{"formula": "Mg15Sc", "sg": "P-6m2", "case": "Mg-site Li (LiMg) (site 3 of 5), on 1 of 45 sublattice sites", "xc": "DFT-PBEsol", "energy of substitution [eV]": 0.05}
{"formula": "lanthanum cobalt oxide", "sg": "Pnma", "case": "O-site Cl (ClO) (site 1 of 2), 8.33% Cl substitution", "xc": "DFT-HSE06", "net spin magnetization integrated over the cell [Bohr magnetons]": 7, "largest single-site spin moment (m_max) [Bohr magnetons]": 2.877}
{"formula": "CaCo2Si2", "sg": "I4/mmm", "case": "(100) surface, 9.6 Å film", "xc": "DFT-r2SCAN", "E_vac − E_F [eV]": 4.11}
{"formula": "CaTi2O4", "sg": "Cmcm", "case": "Ti-site Li (LiTi), on 1 of 12 sublattice sites", "xc": "r2SCAN+D3(BJ)+SOC", "energy of substitution [eV]": -0.17}
{"formula": "Ag4Cu (101)", "sg": "I4/m", "case": "10.0 Å thick film", "xc": "DFT (LDA)", "calculated energy band gap [eV]": 0.00}
{"formula": "Rh4PtAl5 (110)", "sg": "P4/mmm", "case": "8.3 Å thick film", "xc": "DFT-r2SCAN", "average nearest-neighbor distance ⟨d_NN⟩ [Å]": 2.541, "film thickness (nucleus to nucleus) [Å]": 6.554, "minimum distance between any two atoms [Å]": 2.457}
{"formula": "TeSe2", "sg": "C2", "case": "neutral Li interstitial, 24-atom cell, Te-rich", "xc": "SCAN+rVV10", "remark": "doubtful: it includes the strain energy of another functional's geometry", "formation energy [eV]": -0.85}
{"formula": "ScIn3GaN5", "sg": "Imm2", "case": "Ge substituting for In (site 1 of 3), 1 in 15", "xc": "DFT-r2SCAN", "energy of substitution [eV]": -0.08}
{"formula": "Pd3Ge4", "sg": "R-3m", "case": "Pd-site Zn (ZnPd) (next to 7 Ge and 1 Pd), on 1 of 12 sublattice sites", "xc": "HISS", "DOS within ~0.4 eV of E_F [states/eV per atom]": 0.298}
{"formula": "Ti4GeSi", "sg": "P4/mcc", "xc": "DFT-PBEsol", "volume per atom [Å³ per atom]": 15.5}
{"formula": "FeIrPt6 (100)", "sg": "I4/mmm", "case": "7.7 Å thick film", "xc": "DFT-r2SCAN", "surface formation energy [J m⁻²]": 2.31}
{"formula": "beta-cristobalite silicon dioxide", "sg": "I-42d", "case": "Si-site Ir (IrSi), 12.5% Ir substitution", "xc": "Hartree-Fock", "net spin magnetization integrated over the cell [Bohr magnetons]": 1, "largest single-site spin moment (m_max) [Bohr magnetons]": 0.602}
{"formula": "Hf3Zr2MnGaSb2", "sg": "Amm2", "xc": "DFT-HSE06", "DOS within ~0.4 eV of E_F [states/eV per atom]": 0.375, "spin polarisation of the electronic states near the Fermi level [%]": -5.75, "largest single-site spin moment (m_max) [Bohr magnetons]": 4.471}
{"formula": "Mn2Cr3AlSe8", "sg": "R-3m", "xc": "DFT-r2SCAN", "net magnetization [Bohr magnetons per atom]": 1.36}
{"formula": "scandium trifluoride", "sg": "R-3c", "case": "neutral F monovacancy (VF), F-rich environment, 32 atoms per supercell", "xc": "SevenNet-0 (machine-learned potential)", "remark": "doubtful", "formation energy [eV]": 5.56}
{"formula": "Na2AgTlF6", "sg": "R3", "case": "neutral Na vacancy (site 2 of 2), 30-atom cell", "xc": "AM05", "net spin magnetization integrated over the cell [Bohr magnetons]": 1, "largest single-site spin moment (m_max) [Bohr magnetons]": 0.405}
{"formula": "D019 WIr3", "case": "W-site Cu (CuW), on 1 of 6 sublattice sites", "xc": "r2SCAN+D3(BJ)", "energy of substitution [eV]": 1.48}
{"formula": "ordered In0.8Ga0.2As0.4Sb0.6", "sg": "I-4m2", "xc": "vdW-DF2", "remark": "doubtful: it includes the strain energy of another functional's geometry", "E_form [eV/atom]": -0.08}
{"formula": "NiBiAsO5", "sg": "P-1", "xc": "DFT (LDA)", "largest single-site spin moment (m_max) [Bohr magnetons]": 1.548}
{"formula": "TaZn3", "sg": "P4/mmm", "case": "Ta-site Mn (MnTa), on 1 of 8 sublattice sites", "xc": "DFT-PBEsol", "DOS within ~0.4 eV of E_F [states/eV per atom]": 0.304, "spin polarisation of the electronic states near the Fermi level [%]": 7.93, "net spin magnetization integrated over the cell [Bohr magnetons]": 3.201, "largest single-site spin moment (m_max) [Bohr magnetons]": 3.099}
{"formula": "Sc4Mo4B5C", "sg": "P1", "xc": "OFR2", "remark": "doubtful: it includes the strain energy of another functional's geometry", "energy of mixing ΔE_mix (reference states: Sc2Mo2C3 and Sc2Mo2B3, both in space group C2/m) [meV/atom]": 10.2}
{"formula": "FrAgS", "sg": "Cmcm", "xc": "PET-MAD-S 1.6 (machine-learned potential)", "polycrystalline shear modulus in the Voigt-Reuss-Hill approximation [GPa]": 5.83, "VRH-averaged elastic modulus E [GPa]": 15.10, "polycrystalline Poisson's ratio ν (Hill average)": 0.294, "longitudinal acoustic velocity (polycrystalline average) [km s⁻¹]": 1.903, "isotropic aggregate V_S [km s⁻¹]": 1.027, "θ_D from elastic constants [K]": 103.1}
{"formula": "hafnium tungstate", "sg": "P-3m1", "xc": "HSE06+D3", "cell parameter a [Å]": 5.845, "unit cell dimension c [Å]": 6.198, "density [g/cc]": 6.105, "average nearest-neighbor distance ⟨d_NN⟩ [Å]": 1.790, "average interlayer spacing [Å]": 6.198}
{"formula": "Rb2PdH2 (001)", "sg": "I4/mmm", "case": "19.0 Å thick film", "xc": "DFT (LDA)", "remark": "doubtful: it includes the strain energy of another functional's geometry", "surface formation energy [J m⁻²]": 0.14}
{"formula": "Heusler ZrNi2In", "sg": "Fm-3m", "case": "Hf substituting for Zr, 1 in 8", "xc": "DFT-r2SCAN", "cell parameter a [Å]": 6.265, "doped-site bond distance d_avg, averaged over the 8 nearest neighbours [Å]": 2.688, "volume change per atom [%]": -0.260}
{"formula": "V4Ni5", "sg": "I4/mmm", "xc": "DFT-r2SCAN", "cell parameter a [Å]": 7.905, "unit cell dimension c [Å]": 3.320}
{"formula": "rutile chromium(IV) oxide (100)", "sg": "P42/mnm", "case": "11.0 Å thick film", "xc": "DFT-PBEsol", "E_vac − E_F [eV]": 6.03}
{"formula": "ordered Cd0.5Hg0.5Te (001)", "sg": "Pnma", "case": "6.0 Å thick film", "xc": "DFT-PBEsol", "surface formation energy [J m⁻²]": 0.31}
{"formula": "ordered Zr0.75Ti0.25Sb0.5As0.5", "sg": "P3m1", "case": "Zr-site Ta (TaZr) (site 2 of 3), on 1 of 12 sublattice sites", "xc": "DFT-r2SCAN", "DOS within ~0.4 eV of E_F [states/eV per atom]": 0.361}
{"formula": "Fe3Pt4In", "sg": "Pmmm", "xc": "OFR2", "DOS within ~0.4 eV of E_F [states/eV per atom]": 0.657, "spin polarisation of the electronic states near the Fermi level [%]": -51.73, "largest single-site spin moment (m_max) [Bohr magnetons]": 3.094}
{"formula": "TiNb2Mo3 (110)", "sg": "P4/mmm", "case": "9.0 Å thick film", "xc": "DFT-HSE06", "DOS within ~0.2 eV of E_F [states/eV per atom]": 0.757}
{"formula": "PdNb2S2Se4", "sg": "C2/m", "xc": "DFT-HSE06", "DOS within ~0.4 eV of E_F [states/eV per atom]": 0.125}